We ran RPBE//r2SCAN+rVV10 on the reaction AlMe2(OiPr) → AlMe(OiPr)* + Me* (dissociative adsorption) on bare Ir(111) (1.02 nm² cell) (remark: r2SCAN+rVV10 missed its lab check on barriers) and found that its activation barrier (from the adsorbed state) is 0.08 eV, its transition-state energy (relative to the separated reactants) is -0.55 eV and its reverse barrier is -0.02 eV. We ran r2SCAN on an O atom (bonded to 3 In and 1 Ga; 3.82 Å from the defect) at interstitial H (charge -1; as a hydroxyl; nearest metals In at 2.3 Å, Zn at 2.4 Å, In at 2.6 Å, In at 2.7 Å and In at 3.4 Å) in amorphous multicomponent oxide with In, Ga and Zn cations in a mole ratio of 4:1:1 (remark: not checked against measurements; a learned potential made the glass; it may ionize in a larger cell; metals trap two of the electrons, and in HSE06 such forms are almost never as stable as charge +1; includes a lasting rearrangement of the glass; without the cell's charged background, about 0.2 eV higher per unit of positive charge; with the core hole its sign may differ) and found that its initial-state O 1s binding-energy shift (relative to its element's mean in the defect-free film) is -0.30 eV and its initial-state O 1s binding-energy shift (relative to the same atom without the defect) is 0.16 eV. When layered hexagonal (held flat) AlN with B on 16.7% of the cation sites (clamped to the wurtzite phase's (0001) plane at +3% biaxial strain, one quasi-random Al40B8N48 cell) is calculated with r2SCAN+rVV10 (remark: not checked against measurements), the energy relative to the wurtzite film is 253.6 meV per formula unit. We ran PBEsol (partly with r2SCAN force constants) + T-matrix and Boltzmann transport on substitutional boron on the germanium site (B<sub>Ge</sub>) in zinc-blende Ge<sub>0.5</sub>Si<sub>0.5</sub> (modeled as ordered, charge state q = -1, no phonon scattering by electrons or holes) (remark: the same calculation in r2SCAN missed its lab check on dopants that give free carriers; the real, disordered material conducts heat much less well) and found that its lattice thermal conductivity at 300 K (1e17 defects/cm³) is 109 W/(m K), its lattice thermal conductivity at 300 K (1e18 defects/cm³) is 108 W/(m K), its lattice thermal conductivity at 300 K (1e19 defects/cm³) is 100 W/(m K), its lattice thermal conductivity at 300 K (1e20 defects/cm³) is 66.8 W/(m K) and its lattice thermal conductivity at 300 K (1e21 defects/cm³) is 27.4 W/(m K). We ran PBE0-D3(BJ)//ωB97X-D3(BJ) on an intermediate species in the vapor-phase oxidative addition RhCl(PF3) + SiH2Cl2 → Rh(SiH2Cl)Cl2(PF3) (triplet, with both the old and the new bonds, off the path) (remark: not checked against measurements) and found that its enthalpy at 298 K relative to the separated reactants is -59.2 kJ/mol. We ran transition-state theory with Eckart tunneling on ωB97M-V//ωB97X-D3(BJ) on the gas-phase reaction Hf(CH3O)(MeCp)2(CH3) + HOSiH2OSiH2OH → Hf(OSiH2OSiH2OH)(CH3O)(MeCp)(CH3) + MeCpH (second reactant: a molecular model of a pair of neighbouring silanols; surface modeled: silica; MeCpH: 1-methylcyclopentadiene) (remark: not checked against measurements; a proton relay through the neighboring OH wasn't searched, and can be far lower) and found that its log10 of the reaction probability per collision (100 °C, high-pressure limit) is -11.7, its log10 of the reaction probability per collision (200 °C, high-pressure limit) is -11.0, its log10 of the reaction probability per collision (300 °C, high-pressure limit) is -10.5 and its log10 of the reaction probability per collision (400 °C, high-pressure limit) is -10.1. We ran r2SCAN+rVV10 on the reaction HfI4 → HfI3* + I* on a-HfO<sub>2</sub> with a surface OH coverage of 6.7 per nm² (1.19 nm² supercell) (remark: this method missed its lab check on barriers; one patch of a glass that a learned potential made) and found that its activation barrier (from the adsorbed state) is 0.67 eV and its transition-state energy (relative to the separated reactants) is -2.25 eV. When the reaction Al(N(CH3)2)(EtCp)* → Al(N(CH3)2)* + (EtCp)* on Al/Ir-terminated IrAl(110) is calculated with optB88-vdW//rev-vdW-DF2 (remark: the same calculation in rev-vdW-DF2 missed its lab check), the activation barrier from the adsorbed reactant is 0.35 eV.